First-principles data

anatase TiO₂ [I4₁/amd], substitutional Cr impurity at the Ti site, total spin moment of 2 μB in the 0 charge state and 3 μB in the -1 charge state by DD-r2SCAN (remark: the host also self-traps holes; such values missed their lab check) => E_em for hole capture at q = -1 (vertical, if radiative) 0.82 eV, E_opt (vertical), hole photoionization to the valence band from charge 0 3.02 eV
beta-Si₃N₄, interstitial H atom complexed with the Si vacancy, total spin moment of 1 μB in the -2 charge state and 0 μB in the -3 charge state by r²SCAN (remark: one charge is never the lowest (negative U); such energies were too low in their lab check) => E_em for electron capture at q = -2 (vertical, if radiative) 2.52 eV, vertical excitation energy from the defect level to the CBM, initial charge state -3 3.65 eV, E_em for hole capture at q = -3 (vertical, if radiative) 1.34 eV, E_opt (vertical), hole photoionization to the valence band from charge -2 2.47 eV
monoclinic HfO₂, interstitial H atom complexed with a substitutional Nb impurity at the Hf site, total spin moment of 0 μB in the 0 charge state and 1 μB in the -1 charge state by DD-r2SCAN (remark: such values missed their lab check) => E_em for electron capture at q = 0 (vertical, if radiative) 0.99 eV, vertical excitation energy from the defect level to the CBM, initial charge state -1 2.89 eV
A-La₂O₃, substitutional Sb impurity at the La site, total spin moment of 1 μB in the +1 charge state and 0 μB in the 0 charge state by HISS (remark: one charge is never the lowest (negative U); such values missed their lab check) => E_em for electron capture at q = +1 (vertical, if radiative) 2.13 eV, vertical excitation energy from the defect level to the CBM, initial charge state 0 4.77 eV
β-Ga₂O₃, substitutional Sr impurity at the Ga site, at the Ga site with 6 O neighbors (average distance 2.00 Å), spin moment 2 μB in the +1 charge state and 1 μB in the 0 charge state, with the 0 charge state in a metastable structure by DD-r2SCAN (remark: the same atoms are lower as another defect; such values missed their lab check) => E_em for electron capture at q = +1 (vertical, if radiative) 2.79 eV, vertical excitation energy from the defect level to the CBM, initial charge state 0 5.39 eV
wurtzite GaN [P63mc], F on N's site next to Sc on Ga's site, net spin 1 μB at charge +1 and 0 μB at charge 0 by HISS (remark: one charge is never the lowest (negative U); it has rearranged away from the named sites; such values missed their lab check) => E_em for electron capture at q = +1 (vertical, if radiative) 0.08 eV, vertical excitation energy from the defect level to the CBM, initial charge state 0 2.28 eV, E_em for hole capture at q = 0 (vertical, if radiative) 1.78 eV, E_opt (vertical), hole photoionization to the valence band from charge +1 3.98 eV
cubic InP [F4̄3m], P interstitial, total spin moment of 0 μB in the +3 charge state and 1 μB in the +2 charge state by r²SCAN (remark: one charge is never the lowest (negative U); such energies were too low in their lab check) => E_em for electron capture at q = +3 (vertical, if radiative) 0.35 eV, E_opt (vertical), hole photoionization to the valence band from charge +3 0.68 eV
rocksalt MgO, substitutional Co impurity at the Mg site, total spin moment of 1 μB in the +2 charge state and 0 μB in the +1 charge state by HISS (remark: the spin is unsure; such values missed their lab check) => E_em for electron capture at q = +2 (vertical, if radiative) 6.12 eV, E_opt (vertical), hole photoionization to the valence band from charge +2 1.69 eV
alpha-Al₂O₃ [R3̄c], interstitial W atom, total spin moment of 0 μB in the +4 charge state and 1 μB in the +3 charge state by r²SCAN (remark: the same atoms are lower as another defect; one charge is never the lowest (negative U); the spin is unsure; it has rearranged away from the named sites; such energies were too low in their lab check) => E_em for electron capture at q = +4 (vertical, if radiative) 3.57 eV, vertical excitation energy from the defect level to the CBM, initial charge state +3 5.82 eV, E_em for hole capture at q = +3 (vertical, if radiative) 1.33 eV, E_opt (vertical), hole photoionization to the valence band from charge +4 3.58 eV
2H-WS₂ [P6₃/mmc], substitutional Ti impurity at the W site, total spin moment of 0 μB in the 0 charge state and 1 μB in the -1 charge state by HSE (remark: such energies were too low in their lab check) => E_em for electron capture at q = 0 (vertical, if radiative) 1.37 eV, vertical excitation energy from the defect level to the CBM, initial charge state -1 1.39 eV, E_em for hole capture at q = -1 (vertical, if radiative) 0.13 eV, E_opt (vertical), hole photoionization to the valence band from charge 0 0.14 eV
c-Si, Zn at a substitutional site complexed with Ge at a substitutional site, total spin moment of 2 μB in the 0 charge state and 1 μB in the -1 charge state by r²SCAN (remark: the spin is unsure; depends on the cell's size; such energies were too low in their lab check) => E_em for electron capture at q = 0 (vertical, if radiative) 0.53 eV, vertical excitation energy from the defect level to the CBM, initial charge state -1 0.62 eV, E_em for hole capture at q = -1 (vertical, if radiative) 0.16 eV, E_opt (vertical), hole photoionization to the valence band from charge 0 0.25 eV
InGaZnO₄ [P2/m], substitutional Sn impurity at the Ga site complexed with a substitutional N impurity at the O site, ordered cation arrangement, O site bonded to 2 Ga and 2 Zn at 2.03 Å on average, net magnetization 1 μB (q = +3), 0 μB (q = +2) by r²SCAN (remark: one charge is never the lowest (negative U); the pair isn't bound at some charges; one charge would lose its carrier to a band; such energies were too low in their lab check) => E_em for electron capture at q = +3 (vertical, if radiative) 0.96 eV, E_opt (vertical), hole photoionization to the valence band from charge +3 0.83 eV
rhombohedral LaAlO₃ [R3̄c], substitutional vanadium impurity at the Al site, total spin moment of 2 μB in the 0 charge state and 3 μB in the -1 charge state by HISS (remark: such values missed their lab check) => E_em for electron capture at q = 0 (vertical, if radiative) 0.25 eV, vertical excitation energy from the defect level to the CBM, initial charge state -1 2.43 eV, E_em for hole capture at q = -1 (vertical, if radiative) 3.73 eV, E_opt (vertical), hole photoionization to the valence band from charge 0 5.91 eV
HfZrO₄ [Pc], substitutional N impurity at the O site, O site, 2 Hf + 2 Zr neighbours at a mean 2.19 Å, net moment 1 μB at charge +4 and 0 μB at charge +3 by DD-r2SCAN (remark: it has rearranged away from the named sites; one charge is never the lowest (negative U); the host also self-traps holes; such values missed their lab check) => E_em for hole capture at q = +3 (vertical, if radiative) 0.06 eV, E_opt (vertical), hole photoionization to the valence band from charge +4 3.01 eV
wurtzite AlN [P6₃mc], N vacancy complexed with a substitutional Zn impurity at the Al site, total spin moment of 0 μB in the +2 charge state and 1 μB in the +1 charge state by HISS (remark: such values missed their lab check) => E_em for electron capture at q = +2 (vertical, if radiative) 3.43 eV, vertical excitation energy from the defect level to the CBM, initial charge state +1 5.96 eV, E_em for hole capture at q = +1 (vertical, if radiative) 0.65 eV, E_opt (vertical), hole photoionization to the valence band from charge +2 3.18 eV
C-type Sc₂O₃, Sc vacancy, scandium site having 6 oxygen neighbours, mean distance 2.12 Å, excess of spin-up over spin-down worth 1 μB at charge +2 and 0 μB at charge +1 by HISS (remark: the same atoms are lower as another defect; the spin is unsure; may be a broken-symmetry spin state; such values missed their lab check) => E_em for electron capture at q = +2 (vertical, if radiative) 3.93 eV, E_opt (vertical), hole photoionization to the valence band from charge +2 2.72 eV
CuAu-type InGaAs₂, substitutional Rh impurity at the Ga site, total spin moment of 1 μB in the +1 charge state and 2 μB in the 0 charge state by HISS (remark: the spin is unsure; such values missed their lab check) => E_em for electron capture at q = +1 (vertical, if radiative) 0.58 eV, E_opt (vertical), hole photoionization to the valence band from charge +1 0.36 eV
Si2N2O [Cmc21], Mn on Si's site, net spin 4 μB at charge -1 and 5 μB at charge -2 by HSE (remark: such energies were too low in their lab check) => E_em for electron capture at q = -1 (vertical, if radiative) 1.74 eV, vertical excitation energy from the defect level to the CBM, initial charge state -2 3.87 eV, E_em for hole capture at q = -2 (vertical, if radiative) 2.73 eV, E_opt (vertical), hole photoionization to the valence band from charge -1 4.85 eV
baddeleyite (ZrO₂), substitutional Ag impurity at the Zr site, total spin moment of 0 μB in the +1 charge state and 1 μB in the 0 charge state by HISS (remark: the same atoms are lower as another defect; the spin is unsure; one charge is never the lowest (negative U); such values missed their lab check) => E_em for electron capture at q = +1 (vertical, if radiative) 2.62 eV
bixbyite In₂O₃, interstitial H atom complexed with a substitutional Zn impurity at the In site, at the In site with 6 O neighbors (average distance 2.19 Å), spin moment 1 μB in the +1 charge state and 0 μB in the 0 charge state, with the 0 charge state in a metastable structure by HSE (remark: such energies were too low in their lab check) => E_em for electron capture at q = +1 (vertical, if radiative) 0.92 eV
zincblende CdTe, Te interstitial, total spin moment of 1 μB in the +1 charge state and 0 μB in the 0 charge state by r²SCAN (remark: such energies were too low in their lab check) => E_em for electron capture at q = +1 (vertical, if radiative) 0.76 eV, E_opt (vertical), hole photoionization to the valence band from charge +1 0.41 eV
4H-SiC [P63mc], P on C's site next to Sc on Si's site, on the quasi-cubic site of C and the quasi-cubic site of Si, net spin 1 μB at charge +1 and 0 μB at charge 0 by r²SCAN (remark: such energies were too low in their lab check) => E_em for electron capture at q = +1 (vertical, if radiative) 2.26 eV, E_opt (vertical), hole photoionization to the valence band from charge +1 0.35 eV
low quartz (SiO₂), substitutional Zr impurity at the Si site complexed with a substitutional As impurity at the Si site, total spin moment of 1 μB in the 0 charge state and 0 μB in the -1 charge state by r²SCAN (remark: one charge is never the lowest (negative U); such energies were too low in their lab check) => E_em for electron capture at q = 0 (vertical, if radiative) 1.80 eV, vertical excitation energy from the defect level to the CBM, initial charge state -1 5.34 eV, E_em for hole capture at q = -1 (vertical, if radiative) 1.27 eV, E_opt (vertical), hole photoionization to the valence band from charge 0 4.81 eV
zinc-blende GaAs [F-43m], N on As's site next to a vacancy of As, net spin 1 μB at charge 0 and 0 μB at charge -1, in a metastable form at charge 0 by HISS (remark: one charge is never the lowest (negative U); such values missed their lab check) => E_em for electron capture at q = 0 (vertical, if radiative) 0.14 eV, vertical excitation energy from the defect level to the CBM, initial charge state -1 1.49 eV, E_em for hole capture at q = -1 (vertical, if radiative) 0.23 eV, E_opt (vertical), hole photoionization to the valence band from charge 0 1.58 eV
wurtzite ZnO [P6₃mc], substitutional Mo impurity at the Zn site, total spin moment of 0 μB in the +4 charge state and 1 μB in the +3 charge state by DD-r2SCAN (remark: an unsure charge correction; such values missed their lab check) => E_em for electron capture at q = +4 (vertical, if radiative) 1.44 eV, E_opt (vertical), hole photoionization to the valence band from charge +4 1.91 eV
rutile GeO₂, Ge vacancy, total spin moment of 2 μB in the -2 charge state and 1 μB in the -3 charge state by DD-r2SCAN (remark: such values missed their lab check) => E_em for electron capture at q = -2 (vertical, if radiative) 0.85 eV, vertical excitation energy from the defect level to the CBM, initial charge state -3 3.86 eV, E_em for hole capture at q = -3 (vertical, if radiative) 1.14 eV, E_opt (vertical), hole photoionization to the valence band from charge -2 4.15 eV
tetragonal SrTiO₃ [I4/mcm], substitutional Ag impurity at the Ti site, total spin moment of 1 μB in the 0 charge state and 2 μB in the -1 charge state by HISS (remark: one charge is never the lowest (negative U); depends on the cell's size; may include a distortion of the host itself; such values missed their lab check) => E_em for electron capture at q = 0 (vertical, if radiative) 1.63 eV, vertical excitation energy from the defect level to the CBM, initial charge state -1 4.05 eV, E_opt (vertical), hole photoionization to the valence band from charge 0 2.43 eV
diamond-cubic Ge [Fd-3m], C on Ge's site next to N on Ge's site, net spin 1 μB at charge 0 and 0 μB at charge -1 by HSE (remark: such energies were too low in their lab check) => E_em for electron capture at q = 0 (vertical, if radiative) 0.32 eV, vertical excitation energy from the defect level to the CBM, initial charge state -1 0.56 eV, E_em for hole capture at q = -1 (vertical, if radiative) 0.23 eV, E_opt (vertical), hole photoionization to the valence band from charge 0 0.47 eV
2H-WSe₂, substitutional Ti impurity at the W site, total spin moment of 0 μB in the 0 charge state and 1 μB in the -1 charge state by DD-r2SCAN (remark: the spin is unsure; such values missed their lab check) => E_em for electron capture at q = 0 (vertical, if radiative) 1.22 eV, vertical excitation energy from the defect level to the CBM, initial charge state -1 1.23 eV, E_em for hole capture at q = -1 (vertical, if radiative) 0.21 eV, E_opt (vertical), hole photoionization to the valence band from charge 0 0.23 eV
ceria (CeO₂) [Fm3̄m], substitutional Sc impurity at the Ce site, total spin moment of 2 μB in the +1 charge state and 1 μB in the 0 charge state by r²SCAN (remark: the same atoms are lower as another defect; such energies were too low in their lab check) => E_em for electron capture at q = +1 (vertical, if radiative) 1.08 eV, E_opt (vertical), hole photoionization to the valence band from charge +1 1.15 eV
rutile SnO₂ [P4₂/mnm], substitutional Ru impurity at the Sn site, total spin moment of 3 μB in the +1 charge state and 2 μB in the 0 charge state by r²SCAN (remark: such energies were too low in their lab check) => E_em for electron capture at q = +1 (vertical, if radiative) 0.33 eV, vertical excitation energy from the defect level to the CBM, initial charge state 0 1.56 eV, E_em for hole capture at q = 0 (vertical, if radiative) 0.22 eV, E_opt (vertical), hole photoionization to the valence band from charge +1 1.44 eV
zinc-blende ZnS [F-43m], S on Zn's site, net spin 0 μB at charge +2 and 1 μB at charge +1 by r²SCAN (remark: the spin is unsure; one charge would lose its carrier to a band; such energies were too low in their lab check) => E_em for electron capture at q = +2 (vertical, if radiative) 2.50 eV, E_opt (vertical), hole photoionization to the valence band from charge +2 0.21 eV